Simulation summary

The P<sub>i</sub> defect in zincblende cadmium monosulfide (F-43m, #216) was studied in HSE (remark: a lower state may be missing; a further charge may be stable; the guest may have taken a host atom's site; this method missed its lab check), where its lowest stable charge state q equals -1 e.
Within DD-RSH-CAM, interstitial Au in α-Al2O3 (R-3c) (remark: a lower state may be missing; the carriers may be the host's own; a further charge may be stable; this method missed its lab check) is found to have a lowest stable charge state q of -1 e.